Calculated properties

crystal & symmetry & theory & wavenumber of the most intense Raman band calculated with HSE06 [cm^-1] & HSE06 Raman efficiency of the most intense line above 50 cm⁻¹ [10⁻⁹ per cm and steradian] & total Raman scattering efficiency above 50 cm⁻¹ (HSE06, LO modes excluded) [10⁻⁹ per cm and steradian] & fraction of the total integrated Raman intensity in the strongest peak (HSE06) [%] & highest Γ-point phonon frequency without LO–TO splitting (HSE06) [cm^-1] \\
\hline
InSbS$_3$ & Pnma & HSE06+D3 & 301 & 5502.7 & 24467.9 & 22 & 341 \\